C$_4$H$_{14}$MnN$_8$O$_6$ [P$\bar{1}$] by r2SCAN+rVV10 → mean on site force constant (Mn) 145 N/m, mean on site force constant (C) 824 N/m, mean on site force constant (O) 530 N/m, mean on site force constant (N) 599 N/m, mean on site force constant (H) 242 N/m
Cu$_2$CdGeSe$_2$S$_2$ [C2] by r²SCAN → mean on site force constant (Cu) 61 N/m, mean on site force constant (Cd) 86 N/m, mean on site force constant (Ge) 207 N/m, mean on site force constant (Se) 133 N/m, mean on site force constant (S) 147 N/m
YScO$_2$Se [P2$_1$/m] by r²SCAN → mean on site force constant (Y) 212 N/m, mean on site force constant (Sc) 227 N/m, mean on site force constant (O) 200 N/m, mean on site force constant (Se) 86 N/m
CdPo [F$\bar{4}$3m] by r2SCAN+rVV10 → mean on site force constant (Cd) 69 N/m, mean on site force constant (Po) 95 N/m
CuCd$_2$(PO$_4$)$_2$ [P$\bar{1}$] by r²SCAN → mean on site force constant (Cu) 237 N/m, mean on site force constant (Cd) 136 N/m, mean on site force constant (P) 969 N/m, mean on site force constant (O) 334 N/m
NaCaIrH$_6$ [F$\bar{4}$3m] by r²SCAN → mean on site force constant (Na) 43 N/m, mean on site force constant (Ca) 87 N/m, mean on site force constant (Ir) 560 N/m, mean on site force constant (H) 98 N/m
Na2Ca3Br8 [C2/m] by r2SCAN+rVV10 → mean on site force constant (Na) 29 N/m, mean on site force constant (Ca) 87 N/m, mean on site force constant (Br) 49 N/m
ScVO$_4$ [P2/c] by r²SCAN → mean on site force constant (Sc) 193 N/m, mean on site force constant (V) 530 N/m, mean on site force constant (O) 233 N/m
CoPO$_4$ [Pna2$_1$] by r2SCAN+U → mean on site force constant (Co) 330 N/m, mean on site force constant (P) 933 N/m, mean on site force constant (O) 345 N/m
cubic CdO2 [Pa-3] by r²SCAN → mean on site force constant (Cd) 139 N/m, mean on site force constant (O) 201 N/m
YCo(CN)6 [P63/mmc] by r²SCAN → mean on site force constant (Y) 247 N/m, mean on site force constant (Co) 616 N/m, mean on site force constant (C) 761 N/m, mean on site force constant (N) 671 N/m
Pb$_2$Cu(BO$_3$)$_2$ [P2$_1$/c] by r²SCAN → mean on site force constant (Pb) 101 N/m, mean on site force constant (Cu) 234 N/m, mean on site force constant (B) 590 N/m, mean on site force constant (O) 292 N/m
Li2Cu2O(SO4)2 [P42] by r²SCAN → mean on site force constant (Li) 61 N/m, mean on site force constant (Cu) 211 N/m, mean on site force constant (S) 1230 N/m, mean on site force constant (O) 352 N/m
AgCuGa$_2$O$_4$ [P$\bar{6}$m2] by r²SCAN → mean on site force constant (Ag) 143 N/m, mean on site force constant (Cu) 168 N/m, mean on site force constant (Ga) 276 N/m, mean on site force constant (O) 237 N/m
perovskite NdRhO$_3$ by r²SCAN → mean on site force constant (Nd) 212 N/m, mean on site force constant (Rh) 428 N/m, mean on site force constant (O) 191 N/m
ordered CuGaTe$_{1.5}$Se$_{0.5}$ [C2] by r2SCAN+rVV10 → mean on site force constant (Cu) 71 N/m, mean on site force constant (Ga) 131 N/m, mean on site force constant (Te) 139 N/m, mean on site force constant (Se) 136 N/m